1. alpha-aluminum oxide, C_Al-C_Al, lowest-energy structure taken separately for each charge: HSEsol (remark: the supercell may bias an open shell's anisotropy; not checked against measurements) slope of defect formation energy vs. (001) biaxial tensile strain, charge state +3, Fermi level at VBM 346 meV/%, strain sensitivity of the defect formation energy under [100] uniaxial tensile stress, signed minimum over orientations (q = +3, Fermi level at VBM) 88 meV/%, max. dE_f/dε over orientations (uniaxial stress ∥ [100], tensile ε > 0, q = +3, EF = E_VBM) 148 meV/%
2. α-quartz SiO2 (P3221), Mg on Si's site, in its lowest form at each charge: DD-r2SCAN (remark: the supercell may bias an open shell's anisotropy; not checked against measurements) slope of defect formation energy vs. (001) biaxial tensile strain, charge state -1, Fermi level at VBM -92 meV/%, strain sensitivity of the defect formation energy under [100] uniaxial tensile stress, signed minimum over orientations (q = -1, Fermi level at VBM) -59 meV/%, max. dE_f/dε over orientations (uniaxial stress ∥ [100], tensile ε > 0, q = -1, EF = E_VBM) -1 meV/%